Computed values

According to G0W0@ωB97X-D3(BJ)//ωB97X-D3(BJ), gaseous Zr(iPr)(OMe)3 (name: isopropyltrimethoxozirconium) (remark: not checked against measurements) has a binding energy of occupied level 1 counted down from the HOMO, degenerate levels counted once of 8.1 eV, a binding energy of occupied level 2 counted down from the HOMO, degenerate levels counted once of 10.1 eV, a binding energy of occupied level 3 counted down from the HOMO, degenerate levels counted once of 10.5 eV, a binding energy of occupied level 4 counted down from the HOMO, degenerate levels counted once of 11.0 eV, a binding energy of occupied level 5 counted down from the HOMO, degenerate levels counted once of 11.6 eV and a binding energy of occupied level 6 counted down from the HOMO, degenerate levels counted once of 11.6 eV.